Calculated properties

r2SCAN+rVV10 run on YAsP4 in P21/m finished: net magnetic moment μ = 0.00 μB per atom
r²SCAN run on BiCd2VO6 in Cmc21 finished: net magnetic moment μ = 0.00 μB per atom
r²SCAN run on Rh4SiAs3 in Pm finished: net magnetic moment μ = 0.00 μB per atom
r2SCAN+rVV10 run on NaBi3Se5 in C2/m finished: net magnetic moment μ = 0.00 μB per atom
r²SCAN run on CeNiGa2 in Cmmm (remark: the magnetic order is undecided) finished: net magnetic moment μ = 0.00 μB per atom
PBEsol run on Zr31TcN32 in Pm-3m finished: net magnetic moment μ = 0.00 μB per atom
r2SCAN+rVV10 run on Sc5Sb2Te2 in Cmce finished: net magnetic moment μ = 0.00 μB per atom
r2SCAN+rVV10 run on RbHg(NO3)Cl2 in P63/mmc finished: net magnetic moment μ = 0.00 μB per atom
r2SCAN+rVV10 run on Ba3Rh(CN)3 in P63/m finished: net magnetic moment μ = 0.00 μB per atom
r²SCAN run on ErNi4In in F-43m (remark: 4f moments left out) finished: net magnetic moment μ = 0.00 μB per atom
r²SCAN run on vanadium digermanide in P6222 finished: net magnetic moment μ = 0.14 μB per atom
r²SCAN run on CaNi5Sb3 in Cmcm finished: net magnetic moment μ = 0.00 μB per atom
r²SCAN run on Sc2Hf3N4 in R-3m (remark: the magnetic order is undecided) finished: net magnetic moment μ = 0.00 μB per atom
r2SCAN+rVV10 run on Cs2NaSbCl6 double perovskite in Fm-3m finished: net magnetic moment μ = 0.00 μB per atom
r²SCAN run on Nb3Be3C in Fd-3m finished: net magnetic moment μ = 0.00 μB per atom
r²SCAN run on trinickel tetrasulfide in Fd-3m finished: net magnetic moment μ = 0.03 μB per atom
r²SCAN run on ternary skutterudite Ge3Ir2S3 in R-3 finished: net magnetic moment μ = 0.00 μB per atom
r2SCAN+U run on Co3Ga4(PO4)6 in P-1 (remark: the magnetic order is undecided) finished: net magnetic moment μ = 0.08 μB per atom
r²SCAN run on CsSbClF3 in Pbca finished: net magnetic moment μ = 0.00 μB per atom
r²SCAN run on Ni2AuSn4 in R-3m finished: net magnetic moment μ = 0.00 μB per atom
r²SCAN run on Y16InSi31 in Fmm2 finished: net magnetic moment μ = 0.00 μB per atom
r²SCAN run on HfZrRh2 in Fm-3m finished: net magnetic moment μ = 0.00 μB per atom
r2SCAN+rVV10 run on chalcopyrite CuAlSe2 in I-42d finished: net magnetic moment μ = 0.00 μB per atom
r2SCAN+rVV10 run on CaB2C6 in Amm2 finished: net magnetic moment μ = 0.00 μB per atom